First-principles data

## Ni/Pt(100), single adatom at a close-packed step
transition-state theory on PBEsol with r2SCAN+rVV10's prefactor results
remark: the same calculation in r2SCAN+rVV10 missed its lab check on barriers; the prefactor is assumed, and may be tenfold off
exchange rate per path for step descent at 25 °C: 3.8e-06 s⁻¹
exchange rate per path for step descent at 100 °C: 0.016 s⁻¹
exchange rate per path for step descent at 250 °C: 220 s⁻¹
exchange rate per path for step descent at 400 °C: 42000 s⁻¹

## beta-Ga2O3 (C2/m), S on O's site next to Zn on Ga's site, charge -1, on the O site with 3 Ga at 1.84 to 1.94 Å and the Ga site with 4 O at 1.84 to 1.87 Å, atom: Zn with 3 O at 1.89 to 1.93 Å and 1 S at 2.21 Å, part of the defect
r2SCAN meta-GGA results
net Bader charge on Zn in the ground state: 1.22 e

## gas-phase dissociation La(OH)(OEt)2 → La(OH)(OEt) + OEt
CCSD(T)//ωB97X-D3(BJ) results
remark: not checked against measurements; a structure keeps a stray imaginary mode
ΔE_diss(0 K): 4.68 eV

## complex of one oxygen vacancy and 2 hydrogen atoms near the a-HfO2/a-SiO2 interface, in the amorphous HfO2, 1.2 Å away from interface 1
r2SCAN meta-GGA results
remark: one site in one model; not checked against measurements
dissociation energy into 2 separate interstitial H atoms 3.8 Å into amorphous HfO2 (positive if bound), Fermi level at the conduction band minimum of amorphous HfO2: -0.60 eV